Simulation summary

Task: estimate the r2SCAN-L result for S1 Se1 Zn2 (space group I-42d) (biaxial ε_∥ = -0.5%, (110) plane).
Answer: E_strained − E_unstrained 0.519 meV per atom and average in-plane stress (σ_xx + σ_yy)/2 (tensile > 0) -0.631 GPa

Task: estimate the r2SCAN-L result for InAlN2 (space group Pmc21) (-2.4% biaxial strain in the (010) plane).
Answer: E_strained − E_unstrained 15.26 meV per atom and average in-plane stress (σ_xx + σ_yy)/2 (tensile > 0) -7.678 GPa

Task: estimate the r²SCAN result for Ga2 Te3 (space group I4_1md) (biaxial ε_∥ = -1.5%, (001) plane).
Answer: E_strained − E_unstrained 3.200 meV per atom and average in-plane stress (σ_xx + σ_yy)/2 (tensile > 0) -0.984 GPa

Task: estimate the PET-OMat-S (machine-learned potential) result for M'-type LuTaO4 (biaxial ε_∥ = -2.4%, (100) plane).
Answer: E_strained − E_unstrained 7.102 meV per atom and average in-plane stress (σ_xx + σ_yy)/2 (tensile > 0) -3.680 GPa